DFT results

| compound | system | method | result |
|---|---|---|---|
| gaseous Sn(NEtMe)⁻ | triplet, anion of: (ethylmethylamido)tin | ωB97X-D3(BJ) | Sn-N distance 2.152 Å |
| gaseous Sn(NEtMe)2 | - | PBE0-D3(BJ) | Sn-N distance (centre to ligand) 2.044 Å; intrinsic atomic orbital charge on the central Sn 0.66 e; Bader charge on the central Sn 1.08 e |
| gaseous Sn(hmds)⁻ | triplet, anion of: (bis(trimethylsilyl)amido)tin | ωB97X-D3(BJ) | Sn-N distance 2.205 Å |